- 3C-SiC (space group F-43m), Se on C's site, charge +1, 1 unpaired electron, no free-carrier scattering: r2SCAN + T-matrix and Boltzmann transport (remark: this method missed its lab check on dopants that give free carriers; the defect's scattering is probably a little low; leaves out scattering by the defect's spin or reorientation; may not be converged in the phonon mesh; sensitive to a small gap between the defect's levels) lattice contribution to the thermal conductivity at room temperature with 1 × 10¹⁷ defects per cm³ 502 W/(m·K), lattice thermal conductivity at room temperature for a defect concentration of 1 × 10¹⁸ cm⁻³ 479 W/(m·K), κ_L at room temperature with 1 × 10¹⁹ defects/cm³ 388 W/(m·K), phonon thermal conductivity at room temperature and a defect density of 1 × 10²⁰ cm⁻³ 218 W/(m·K)
- monoclinic hafnium dioxide, La_Hf center, defects of charge -1 at 1×10²⁰ cm⁻³, no scattering by free electrons or holes, mean over crystal directions: HSE06 (partly with r2SCAN force constants) + T-matrix and Boltzmann transport (remark: the same calculation in r2SCAN missed its lab check on dopants that give free carriers; the host's anharmonic force constants fit less well than usual) lattice thermal conductivity κ_L at room temperature in the mass-only approximation for defect scattering 12.9 W/(m·K)